First-principles data

ZrTiAg (P4/nmm), (110) slab, 9.8-Å-thick slab | r2SCAN | mean distance to the nearest neighbour: 2.833 Å | distance between the film's outermost nuclei: 7.441 Å | shortest distance between two atoms: 2.728 Å
K2HOCl (P2_1/m) | HSE06 | calculated smallest direct gap: 5.406 eV
In2Ga2PSb3 (P3m1) | PBEsol | volume: 29.2 Å³/atom
HgSbP (P3m1) | PBEsol | lattice constant a: 3.826 Å | lattice constant c: 5.429 Å | density: 8.526 g/cm³ | mean distance to the nearest neighbour: 2.720 Å | shortest distance between two atoms: 2.660 Å
Lu2Te3 (lutetium sesquitelluride) (Fddd), neutral H interstitial (H_i), supercell of 40 atoms | PBEsol | calculated widest gap near the Fermi level: 0.346 eV | calculated gap between filled and empty levels: 0.000 eV
BaSrPt (F-43m), Au atom occupying a Pt lattice site (Au_Pt), 1 in every 8 substituted | r2SCAN+rVV10 (remark: doubtful) | net spin moment of the cell: 0.500 μB | largest spin moment on one atom: 0.047 μB
Ge11SiC4 (Pm), B substituting for C (site 1 of 4), 1 in 8 | r2SCAN (remark: doubtful) | substitution energy: -1.30 eV
La2IrPt3Ga4 (P-4m2), neutral Ga self-interstitial (Ga_i), 30 atoms per supercell, pure elements as reference | r2SCAN | formation energy: 1.59 eV
Sr4PdZn3 (Pmm2), neutral Zn vacancy (site 1 of 3), 32-atom cell, from the pure elements | HSE06 (remark: doubtful: it includes the strain energy of another functional's geometry) | formation energy: 0.64 eV
SrRhF6 (R-3m), (11-20) slab, 3.6-Å-thick slab | HSE06 | ionization energy: 8.93 eV
AgAlTe2 (Pmn21), (110) surface, 7.9 Å film | PBEsol (remark: doubtful: this method may have relaxed the cell to another structure than the given one) | electron affinity: 4.17 eV
Sn3Se4, Ga atom occupying a Sn lattice site (Ga_Sn) (site 1 of 2) in a sheet, 1 in every 12 substituted | r2SCAN+SOC (remark: doubtful: the cells may differ in a second way, such as a distortion that only some of them made, so their differences needn't come from the stated change) | substitution energy: -0.53 eV
1T-platinum ditelluride, Ca atom occupying a Pt lattice site (Ca_Pt), 1 in every 18 substituted | HSE06 (remark: doubtful) | substitution energy: -0.73 eV
Sr2TiRuO6 (Fm-3m), La atom occupying a Sr lattice site (La_Sr), 1 in every 8 substituted | PET-OMat-S (machine-learned potential) | substitution energy: -1.70 eV
La2AuAl6Ge4 (R-3m), (10-11) slab, 11.0-Å-thick slab | GAM (remark: doubtful: it includes the strain energy of another functional's geometry) | surface energy: 0.68 J/m2
FeCo2NiSe6 (R3) | HSE06 | density of states within about 0.4 eV of the Fermi level: 0.316 states/eV per atom
Sr8Cd2In2SnSi3 (Fmm2) | LDA (remark: doubtful: it includes the strain energy of another functional's geometry) | energy of mixing from Sr4CdInSi2 and Sr4CdInSn2 in the Pmm2 structure: 5.871 meV/atom
Co2Al5 (P63/mmc), Ga substituting for Co (12-fold site), 1 in 8 | HSEsol | density of states within about 0.4 eV of the Fermi level: 0.261 states/eV per atom
CaAu6Si2 (P4/mmm), neutral Si-on-Au antisite (8-fold site), 36-atom cell | PBEsol | density of states within about 0.4 eV of the Fermi level: 0.304 states/eV per atom
Cd2Pb4Sn6Te10SeS (P1) | PET-MAD-S 1.6 (machine-learned potential) | shear modulus (Hill average): 14.01 GPa | Young's modulus (Hill average): 35.94 GPa | highest zone-centre vibration of the computed cell: 196.0 cm⁻¹ | energy of mixing from CdPb2Sn3Te5Se and CdPb2Sn3Te5S in the Cm structure: -0.729 meV/atom | Poisson's ratio (Hill average): 0.283 | longitudinal speed of sound in a polycrystal: 2.620 km/s
Al2B4As3PSb2 (Cm) | r2SCAN | volume: 17.9 Å³/atom
Sr2CaMgCl8 (Immm) | HSE06 | energy of mixing from SrCaCl4 and SrMgCl4 in the Cmmm structure: 2.105 meV/atom
Nb5Mo4Ru (P4/mmm), (101) slab, 12.5-Å-thick slab | r2SCAN+SOC | work function: 3.56 eV
MgSc3Fe2 (P4/mmm) | LDA (remark: doubtful: it includes the strain energy of another functional's geometry) | formation energy: -0.17 eV/atom
HgZn5S3Se3 (Pmm2), neutral Se monovacancy (V_Se) (site 1 of 3), supercell of 24 atoms | HSE06 | calculated widest gap near the Fermi level: 2.403 eV | calculated gap between filled and empty levels: 2.403 eV
BiTeSe4 (P-1) | r2SCAN+D3(BJ) | density of states within about 0.2 eV of the Fermi level: 0.508 states/eV per atom
Sc3Hf2ZrN6 (C2/m), (010) slab, 9.5-Å-thick slab | PBEsol | density of states within about 0.2 eV of the Fermi level: 0.470 states/eV per atom
ordered HfS1.2Se0.8 (C2/m), two-dimensional crystal, thickness of 2 layers | r2SCAN+rVV10 | electron affinity: 5.07 eV
Fe5Co3B8 (Pmm2), Mn atom occupying a Fe lattice site (Mn_Fe) (site 2 of 5), 10% Mn substitution | PBEsol | density of states within about 0.4 eV of the Fermi level: 0.669 states/eV per atom | spin polarisation near the Fermi level: -27.66 % | net spin moment of the cell: 10.13 μB | largest spin moment on one atom: 1.720 μB
Mn2CoGa (F-43m) | PBEsol+DMFT | largest lasting moment of a d shell in the paramagnet: 3.252 μB | largest instantaneous moment of a d shell: 3.482 μB
SrPtAuAl5 (Imm2), (100) surface, 10.3 Å film | r2SCAN+D3(BJ)-ATM | density of states within about 0.2 eV of the Fermi level: 0.383 states/eV per atom
MoVTe4 (Cm), two-dimensional crystal, thickness of 2 layers | LDA | density of states within about 0.2 eV of the Fermi level: 0.521 states/eV per atom